First-principles data

SiH$_2$Cl$_2$* dissociation into SiHCl$_2$* and H* on Si-terminated CoSi$_2$(111) with 9.0 preadsorbed Cl atoms per nm², supercell area of 1.12 nm² by RPBE//rev-vdW-DF2 (remark: the surface itself rearranges; the layer rearranges into a higher form than its reference, and a lower one may exist; may include a further rebuilding of the surface; a lower path may have been missed) => reverse reaction barrier with respect to separately adsorbed products 0.82 eV, E$_{TS}$ relative to the gas-phase reactant 3.50 eV
the reaction HCOOH* → CHOH* + O* on Mo(110) precovered with 2.7 CH2CHCH2 per nm², 1.12 nm² cell by RPBE//rev-vdW-DF2 (remark: an adsorbed state may be short-lived) => reverse reaction barrier with respect to separately adsorbed products 1.64 eV
SiH$_3$Cl(ads) → SiH$_3$(ads) + Cl(ads) on Me-amd-precovered (3.2 nm⁻²) Co/Si-terminated CoSi(100), 1.56 nm² cell, Me-amd: N,N'-dimethylacetamidinate by r²SCAN+rVV10//rev-vdW-DF2 (remark: the same calculation in rev-vdW-DF2 missed its lab check on clean surfaces' barriers; the layer rearranges into a lower form than its reference; the layer has a lower arrangement that the search missed; the slab's lower magnetic state isn't used) => reverse reaction barrier with respect to separately adsorbed products 1.55 eV
reaction Al(CH3)3* → Al(CH3)2* + CH3* on Al-terminated γ-TiAl(110) precovered with 8.8 Cl per nm², supercell area of 1.37 nm² by RPBE//rev-vdW-DF2 (remark: the surface itself rearranges; the layer rearranges into a lower form than its reference; the layer has a lower arrangement that the search missed; counts from the reactant's rearranged layer; the search may have missed a lower arrangement of the layer; may include a further rebuilding of the surface; the layer is metastable) => reverse reaction barrier with respect to separately adsorbed products 1.05 eV
Langmuir–Hinshelwood step NiCl$_2$* + H* → NiCl* + HCl* on H-precovered (7.8 H per nm²), Si-terminated NiSi$_2$(111), supercell area of 1.15 nm² by rev-vdW-DF2 (remark: this method missed its lab check on clean surfaces' barriers; an adsorbed state may be short-lived; the layer rearranges into a higher form than its reference, and a lower one may exist) => reverse reaction barrier with respect to separately adsorbed products 0.80 eV
H abstraction from CH$_3$OH* to give CH$_3$O* and H* on Ru(10$\bar{1}$5) bearing 1.8 PhEt per nm², 1.69 nm² cell, PhEt: ethylbenzene by RPBE//rev-vdW-DF2 => reverse reaction barrier with respect to separately adsorbed products 1.10 eV
HI_ad → H_ad + I_ad on WSi$_2$(112) (tetragonal, Si termination, preadsorbed Cl at 4.8 nm⁻²), supercell area of 1.24 nm² by optB88-vdW//rev-vdW-DF2 (remark: the same calculation in rev-vdW-DF2 missed its lab check on clean surfaces' barriers; the surface itself rearranges; the layer rearranges into a higher form than its reference, and a lower one may exist) => reverse reaction barrier with respect to separately adsorbed products 1.35 eV
surface reaction SiH$_4$* → SiH$_3$* + H* over IrSi(011), Si-terminated, axes b < a < c, with a preadsorbed F density of 5.7 per nm², supercell area of 1.57 nm² by rev-vdW-DF2 (remark: this method missed its lab check on clean surfaces' barriers; the surface itself rearranges; an adsorbed state may be short-lived; the layer rearranges into a lower form than its reference; the layer has a lower arrangement that the search missed; the saddle has no imaginary mode on a rigid slab) => reverse reaction barrier with respect to separately adsorbed products 1.00 eV
elementary step CHC* → C2* + H* over Al/Rh-terminated RhAl(110) with 15.8 Al adatoms per nm², supercell area of 1.01 nm² by rev-vdW-DF2 (remark: this method missed its lab check on clean surfaces' barriers; the surface itself rearranges) => reverse reaction barrier with respect to separately adsorbed products 0.87 eV, change in transition-state energy from the clean surface, with both energies relative to the gas 0.70 eV
reaction Si2H6* → 2 SiH3* on Si-terminated tetragonal MoSi2(112) precovered with 1.8 C6H6 per nm², supercell area of 1.65 nm² by r²SCAN+rVV10//rev-vdW-DF2 (remark: the same calculation in rev-vdW-DF2 missed its lab check on clean surfaces' barriers; an adsorbed state may be short-lived) => reverse reaction barrier with respect to separately adsorbed products 1.92 eV
dissociation of adsorbed HCHO into adsorbed CH$_2$ and O on CO-precovered Ir(111) (7.8 CO per nm²), supercell area of 1.03 nm² by RPBE//rev-vdW-DF2 (remark: the layer rearranges into a higher form than its reference, and a lower one may exist) => reverse reaction barrier with respect to separately adsorbed products 0.91 eV, E$_{TS}$ relative to the gas-phase reactant 1.61 eV, change in transition-state energy from the clean surface, with both energies relative to the gas 0.89 eV
splitting of surface-bound NiCl$_2$ into surface-bound NiCl and Cl on the Al/Ni-terminated (110) face of NiAl already carrying 5.3 C$_2$H$_5$ adsorbates per square nanometer, supercell area of 0.94 nm² by RPBE//rev-vdW-DF2 (remark: an adsorbed state may be short-lived; the layer rearranges into a lower form than its reference; the layer has a lower arrangement that the search missed; the saddle has no imaginary mode on a rigid slab; counts from the reactant's rearranged layer; the top may be too high, as its layer is in a higher form than the reactant's) => reverse reaction barrier with respect to separately adsorbed products 1.40 eV
the reaction SiH2I2* → SiH2I* + I* on Si-terminated TaSi2(10-12) precovered with 9.2 Cl per nm², 1.53 nm² cell by rev-vdW-DF2 (remark: this method missed its lab check on clean surfaces' barriers; the surface itself rearranges; the layer rearranges into a higher form than its reference, and a lower one may exist; the layer has a lower arrangement that the search missed; the barrier may be too high, as the path starts above the reactants' lowest state; counts from the reactant's rearranged layer; the top may be too high, as its layer is in a higher form than the reactant's; may include a further rebuilding of the surface; the layer is metastable; DFT didn't follow the whole path) => reverse reaction barrier with respect to separately adsorbed products 1.43 eV
decomposition of AlCl$_2$* to AlCl* + Cl* over Al/Co-terminated CoAl(110) in the presence of preadsorbed atomic phosphorus (5.5 atoms/nm²), supercell area of 0.91 nm² by RPBE//rev-vdW-DF2 (remark: may include the slab's own magnetism; the saddle has no imaginary mode on a rigid slab; the surface itself rearranges) => reverse reaction barrier with respect to separately adsorbed products 0.16 eV
reaction NiCl* → Ni* + Cl* on Ni-terminated δ-Ni2Si(100) (axes b < a < c) precovered with 15.3 Si per nm², supercell area of 1.05 nm² by RPBE//rev-vdW-DF2 (remark: the barrier may be far too high, as the path may not begin at the reactant's lowest pose) => reverse reaction barrier with respect to separately adsorbed products 0.86 eV, change in transition-state energy from the clean surface, with both energies relative to the gas 0.24 eV
the reaction HI* → H* + I* on Al-terminated Al3Ta(110) precovered with 6.5 I per nm², 1.4 nm² cell by r²SCAN+rVV10//rev-vdW-DF2 (remark: the same calculation in rev-vdW-DF2 missed its lab check on clean surfaces' barriers; the surface itself rearranges; the layer rearranges into a lower form than its reference; the layer rearranges into a higher form than its reference, and a lower one may exist; an adsorbed state may be short-lived; the layer has a lower arrangement that the search missed; the products may have a lower form, or attract) => reverse reaction barrier with respect to separately adsorbed products 1.15 eV
SiH$_2$I$_2$* dissociation into SiH$_2$I* and I* on Si-terminated NbSi$_2$(10$\bar{1}$2) with 16.3 preadsorbed F atoms per nm², supercell area of 1.53 nm² by rev-vdW-DF2 (remark: this method missed its lab check on clean surfaces' barriers; the surface itself rearranges; the layer rearranges into a higher form than its reference, and a lower one may exist; an adsorbed state may be short-lived; the layer has a lower arrangement that the search missed; may include a further rebuilding of the surface; only an estimate, as no saddle converged) => reverse reaction barrier with respect to separately adsorbed products 1.36 eV
elementary step SiH$_2$I$_2$* → SiH$_2$I* + I* over Ni/Si-terminated NiSi(111) with 7.8 Ni adatoms per nm², supercell area of 1.16 nm² by optB88-vdW//rev-vdW-DF2 (remark: the same calculation in rev-vdW-DF2 missed its lab check on clean surfaces' barriers; a bond is so stretched that an adsorbate may be little more than its pieces; the path may rise further; only an estimate, as no saddle converged; further bonds break past the saddle) => reverse reaction barrier with respect to separately adsorbed products 0.39 eV
Si$_3$H$_8$* → SiH$_3$SiHSiH$_3$* + H* on Ru/Si-terminated CsCl-type RuSi(110) with 12.3 O/nm² preadsorbed, supercell area of 0.97 nm² by r²SCAN+rVV10//rev-vdW-DF2 (remark: the same calculation in rev-vdW-DF2 missed its lab check on clean surfaces' barriers; the surface itself rearranges; an adsorbed state may be short-lived; the layer rearranges into a lower form than its reference; the layer has a lower arrangement that the search missed; the barrier may be too high, as the path starts above the reactants' lowest state; counts from the reactant's rearranged layer; the top may be too high, as its layer is in a higher form than the reactant's; the search may have missed a lower arrangement of the layer; may include a further rebuilding of the surface; a lower path, on which other bonds change too, may exist) => reverse reaction barrier with respect to separately adsorbed products 1.34 eV
decomposition of AlH(CH$_3$)$_2$* to AlH(CH$_3$)* + CH$_3$* on the (110) face of IrAl terminated by both aluminum and iridium and carrying 3.9 Al adatoms per square nanometer, supercell area of 1.02 nm² by optB88-vdW//rev-vdW-DF2 (remark: the same calculation in rev-vdW-DF2 missed its lab check on clean surfaces' barriers; an adsorbed state may be short-lived; the saddle is mainly another motion than the bond's breaking) => reverse reaction barrier with respect to separately adsorbed products 1.86 eV